Compound	Symmetry	Case	Theory	Result
ZrP2(110) slab	I4/mcm	sites: 2	RPA, on RPBE's structures	E_ads^RPA(CO) -0.57 eV
Nb4InTe4Se4	R3m	-	HSE	theoretical band gap E_g 1.0 eV